Computed values

When Ag2 Zn1 (P-62m) is calculated with r2SCAN, the volume is 16 Å³ per atom.
When Hf1 I6 In2 (R-3) is calculated with r²SCAN+rVV10, the mean Bader charge (In) is 0.68 e, the mean Bader charge (Hf) is 2.06 e and the mean Bader charge (I) is -0.57 e.
We ran r2SCAN on Co1 Ga1 Pt6 (P4/mmm) and found that its states at Fermi level with spin-orbit coupling is 0.83 per eV per atom.
We ran r2SCAN on Cu1 Pd1 Se4 (C2/m) and found that its colour CIELAB (L*) is 88, its colour CIELAB (a*) is -1, its colour CIELAB (b*) is 2 and its colour CIELAB (C*) is 2.